Simulation summary

PBEsol+D3(BJ) predicts that selenium-site antimony (SbSe) in BeCu$_2$GeSe$_4$ (I-42m) (1 in 16) has an electronic DOS in a window of about ±0.4 eV centered on the Fermi energy of 0.242 states/eV per atom. DFT (PBEsol) gives lanthanum-site cerium (CeLa) in Mg$_2$LaNbN$_4$ (Pmn2$_1$) (1 in 4) a net spin magnetisation per cell of 1 μ_B and a highest spin moment of any atom of 0.696 μ_B. r2SCAN meta-GGA gives a (110)-oriented film of CaScZnGa (about 7 Å thick, with Ba for the outermost Ca) an E$_{vac}$ − E$_F$ of 2.34 eV. DFT (PBEsol) gives the (10-10) surface of Sn3BiTe4 (R-3m) (4.0 Å film) (remark: doubtful: the cells may differ in a second way, such as a distortion that only some of them made, so their differences needn't come from the stated change) an E$_{vac}$ − E$_F$ of 4.84 eV. SevenNet-0 (machine-learned potential) gives strontium-site yttrium (YSr) in Sr$_3$Pt (P312) (1 in 18) a substitution energy of 0.47 eV. HSE06 hybrid DFT gives V$_3$WMo$_4$ (P4/mmm) an electronic DOS in a window of about ±0.4 eV centered on the Fermi energy of 0.489 states/eV per atom. SevenNet-0 (machine-learned potential) predicts that Ta4FeRh (P4/mcc) has a bulk elastic modulus of 231 GPa. r2SCAN0 predicts that silicon-site tin (SnSi) (site 2 of 3) in Si$_6$CGe$_5$ (C2) (1 in 24) has a calculated widest DOS gap near the Fermi level E$_F$ of 1.445 eV and a calculated E$_{LUMO}$ − E$_{HOMO}$ of 1.445 eV. r2SCAN meta-GGA predicts that HoPtSi (Pnma) has a magnetic moment per atom of 1.31 μ_B/atom. HSE06 hybrid DFT predicts that a CoPdAu$_2$Sn$_4$(010) slab (C2/m) (8.3 Å film) has an E$_{vac}$ − E$_F$ of 4.51 eV. DFT-LDA predicts that NiGe$_4$ (P4/nbm) (remark: doubtful) has an electronic DOS in a window of about ±0.2 eV centered on the Fermi energy of 0.361 states/eV per atom. HSE06 hybrid DFT predicts that a CaPt$_3$P(100) slab (I4mm) (8.0 Å film) has a calculated band gap of 0.00 eV. Measurements on bulk CaPt3P (antiperovskite-based tetragonal, P4/nmm) find a band gap of 0 eV (a metal, no gap). r2SCAN-L gives silicon-site germanium (GeSi) in TiNb$_2$Si$_2$ (P4/mbm) (1 in 12) (remark: doubtful: it includes the strain energy of another functional's geometry) a substitution energy of 0.54 eV. mBEEF predicts that a neutral Ge vacancy in Sr3NiAl3Ge2 (P31m) (27-atom cell) has an electronic DOS in a window of about ±0.4 eV centered on the Fermi energy of 0.398 states/eV per atom. vdW-DF-C09 predicts that the (110) surface of Ba4P2O (Cmce) (13.0 Å film) has a calculated direct band gap of 1.285 eV. PET-OMat-S (machine-learned potential) predicts that Ca$_2$LaY (P4mm) has a volume per atom of 38.3 Å³/atom.